First-principles data

- wurtzite AlN (P63mc), Hf on Al's site next to Zr on Al's site, charge +1, spin 1/2, about C1 symmetry, nucleus: Al with 4 N at 1.86 to 1.90 Å, 5.4 Å from the atom with the most spin: r2SCAN on HSE06 geometries quadrupole coupling constant C_Q(²⁷Al) -3.49 MHz, local spin population from Voronoi analysis 0.005 electrons
- wet-etch step in which aqueous F⁻ together with NH4⁺ breaks the Si-O bond of Si(OSiH3)(OH)F-OSiH3 (cluster model for SiO2), associative mechanism, 3 additional explicit waters, preformed etchant complex at 1 mol/L: ωB97M-V/SMD//B3LYP-D4 (remark: this method missed its lab check) gas-phase electronic contribution to ΔG‡ at 25 °C 45.1 kJ mol⁻¹, continuum solvation contribution to the Gibbs energy of activation at 25 °C 31.3 kJ mol⁻¹, zero-point energy contribution to the Gibbs free energy of activation at 25 °C -11.4 kJ mol⁻¹, thermal enthalpy correction to ΔG‡ (excluding ZPE) at 25 °C -0.2 kJ mol⁻¹, entropic contribution (−TΔS‡) to the Gibbs free energy of activation at 25 °C -1.0 kJ mol⁻¹
- gas-phase dissociation Pt(OH)(hfac)⁺ → Pt(hfac)⁺ + OH, hfac: hexafluoroacetylacetonato: ωB97M-V//ωB97X-D3(BJ) (remark: not checked against measurements) dissociation energy D_0 2.77 eV
- amorphous SiO2 with 4.1 × 10¹⁴ OH groups/cm², reaction O-H* + O-Ga(NMe2)2* → (O)2Ga(NMe2)* + HNMe2 (later ligand exchange; following O-H* + Ga(NMe2)3 → O-Ga(NMe2)2* + HNMe2; the grafted Ga is bonded to one O and one OH of the surface), periodic cell with a 1.45 nm² cross section: r2SCAN+rVV10 (remark: one patch of a glass that a learned potential made; the starting surface has a lower form) TS bond length of the new H-N bond 1.39 angstrom, TS bond length of the scissile O-H bond 1.14 angstrom, TS bond length of the scissile Ga-N bond 1.92 angstrom, transition-state ν_imag (lower bound) 302 cm-1
- 4H-carborundum, vanadium at the Si position paired with Cl at the C position, 4H polytype, charge +1, spin 3/2, on the quasi-cubic site of C and the quasi-cubic site of Si, about Cs symmetry, nucleus: Si with 4 C at 1.85 to 1.93 Å, 2.69 Å from the atom with the most spin: HSE (remark: the isotropic part lacks core polarization) isotropic part of the ²⁹Si hyperfine tensor -11.1 MHz, axial spin-dipolar term b of the ²⁹Si A-tensor (A∥ = a_iso + 2b) -0.49 MHz
- amorphous Ga-Zn oxide (Ga:Zn = 1:5), Zn atom (with a share of the trapped electrons; neighbours O at 2.01 and 2.04 Å; H at 1.77 Å; nearest metal Ga at 2.41 Å; 1.25 Å from the defect) at an O vacancy with one H 2.3 Å away (charge -1; as H on metal; the missing O was bonded to 1 Ga and 3 Zn; the metals nearest to the vacant site are Zn at 1.3 Å, Ga at 1.5 Å, Zn at 2.0 Å, Zn at 2.4 Å and Zn at 3.5 Å): r2SCAN ΔSCF (remark: not checked against measurements; a learned potential made the glass; metals trap two of the electrons, and in HSE06 such forms are almost never as stable as charge +1; without the cell's charged background, about 0.2 eV higher per unit of positive charge) ΔBE(Zn 2p) relative to the Zn mean in the defect-free film 0.24 eV
- Dy2O3 (Ia-3), Cu on Dy's site, on the 8a site with 6 O neighbours at a mean 2.28 Å: r2SCAN with HSE06 band edges (remark: this method missed its lab check) lowest stable charge state -2 e
- ZnO(10-10) (wurtzite, clean surface), surface Zn atom (bonded to 3 O, and to C of the adsorbate; 0.3 Å above the adsorbate-free surface's top heavy atom) beside the adsorbed product of the step InMe3 → InMe2* + Me*, at a coverage of 0.75/nm²: HSE06 ΔSCF on r2SCAN+rVV10 geometries (remark: its lab check passed, but had no case like this; its calibration, in a metal, may not carry over; the product may have lower forms) binding energy E_b of the zinc 2p3/2 level with respect to the vacuum level of the surface without adsorbates (calibrated to one measured line) 1025.80 eV
- niobium disilicide (NbSi2) (P6222, #180), vacancy-mediated migration of Ti, Nb-site substitutional–vacancy pair, vacancy also on the Nb site: optB86b-vdW on r2SCAN geometries (remark: not checked against measurements) solute–vacancy binding energy (positive = attractive) 0.03 eV
- HfZrO4 (Pc), S on O's site, on the O site with 2 Hf + 1 Zr neighbours at a mean 2.11 Å, net spin 1 μB at charge +3 and 0 μB at charge +2, in a metastable form at charge +3: HSE (remark: one charge is never the lowest (negative U); the host also self-traps holes; such energies were too low in their lab check) vertical photoionisation energy for hole release from charge state +3 1.79 eV
- m-ZrO2 in P21/c co-substituted on the anion sublattice by N (1.56%) and H (1.56%), Zr32O62NH cell at its equilibrium lattice parameters: HSE06 on r2SCAN+rVV10 geometries (remark: not checked against measurements) total energy difference with respect to the polar Pca2_1 polymorph -70.2 meV per formula unit
- carbon (C) (Fd-3m, #227), He_i at the Lomer dislocation, Burgers vector 1/2⟨110⟩, line along ⟨110⟩, glide plane (001), core structure: 5/7 ring, one defect per 10.1 Å of line: HSE06 on r2SCAN geometries (remark: the same calculation in r2SCAN missed its lab check in Si; the crystal between the cell's cores is strongly sheared) binding energy to the dislocation in charge state 0 (positive = attractive) 3.42 eV